At the MS2 level, VHfS₃Se (space group P3m1) (remark: doubtful: it includes the strain energy of another functional's geometry) shows a ΔE_f of -1.21 eV per atom.

According to DFT (PBEsol), LuY3Ag2 (space group P4/mmm) has a ΔE_f of -0.21 eV per atom.

According to rSCAN, Mg₂RuAl (space group P6₃/mmc) (remark: doubtful: it includes the strain energy of another functional's geometry) has a ΔE_f of -0.24 eV per atom.

According to hybrid DFT (HSE06), strontium diiodide (space group R3̄m) (remark: doubtful: it includes the strain energy of another functional's geometry) has a ΔE_f of -1.97 eV per atom. As measured, SrI2 (orthorhombic, Pbca) has a formation enthalpy of -568 kJ/mol.

According to DFT (LDA), MgNbNi₂ (space group P4/mmm) has a ΔE_f of -0.15 eV per atom.

According to DFT (LDA), K₂HgTe (space group Fm3̄m) has a ΔE_f of -0.76 eV per atom.

According to RPA@PBEsol, CoCu (space group Pm-3m) (remark: doubtful: it includes the strain energy of another functional's geometry) has a ΔE_f of 0.23 eV per atom.

According to RPA@PBEsol, Mn₂FeSi (space group F4̄3m) (remark: not the ground state; doubtful: it includes the strain energy of another functional's geometry) has a ΔE_f of -0.29 eV per atom.

At the DFT (LDA) level, InAl₂B₂As₅ (space group Imm2) shows a ΔE_f of -0.07 eV per atom.

According to DFT (r2SCAN), Al₃As₂Sb (space group Pmn2₁) has a ΔE_f of -0.49 eV per atom.

According to r2SCAN+SOC, SrMgCu₂Zn₂ (space group P3̄m1) has a ΔE_f of -0.17 eV per atom.

At the AM05 level, PbHg₃Te₄ (space group P4̄3m) shows a ΔE_f of -0.14 eV per atom.

At the optB86b-vdW level, BeS (space group P63/mmc) shows a ΔE_f of -0.75 eV per atom. Measurements on BeS (F-43m) find a formation enthalpy of -56.1 kcal/mol, or -1.22 eV/atom (298 K).

According to DFT (LDA), Ba₂RuN₂ (space group I4/mmm) (remark: doubtful: it includes the strain energy of another functional's geometry) has a ΔE_f of -0.54 eV per atom.

According to r2SCAN+SOC, LaLuSbTe (space group R3m) has a ΔE_f of -1.51 eV per atom.

According to hybrid DFT (HSE06), chalcopyrite cadmium germanium diarsenide has a ΔE_f of -0.16 eV per atom. Experiment gives CdGeAs2 (I-42d) a formation enthalpy of -64.8 kJ/mol.